Simulation summary

## Tm3Pt (Pnma)
r²SCAN results
remark: 4f levels left out
theoretical band gap with SOC: 0.00 eV

## CaZnSn (#186)
r²SCAN results
theoretical band gap with SOC: 0.00 eV

## AgBi2TeS3 (R-3m)
HSE results
theoretical band gap with SOC: 0.00 eV

## Nd3Bi7 (Immm)
r²SCAN+rVV10 results
remark: 4f levels left out
theoretical band gap with SOC: 0.00 eV

## Sn4As6P (#9)
HSE results
theoretical band gap with SOC: 0.00 eV

## La6Sb3AsP2 (C2/m)
HSE results
theoretical band gap with SOC: 0.00 eV

## Ba4SiSeI2 (#10)
r²SCAN+rVV10 results
theoretical band gap with SOC: 0.00 eV

## Rh2Sn5 (#15)
r²SCAN results
theoretical band gap with SOC: 0.00 eV

## SnTaS4 (#12)
r²SCAN+rVV10 results
theoretical band gap with SOC: 0.00 eV

## Sc3Bi2Sb (#71)
r²SCAN+rVV10 results
theoretical band gap with SOC: 0.00 eV

## ScHf2Zn2 (Cmcm)
r²SCAN results
theoretical band gap with SOC: 0.00 eV

## Ba3SrTe2O9 (P-3m1)
HSE results
theoretical band gap with SOC: 0.00 eV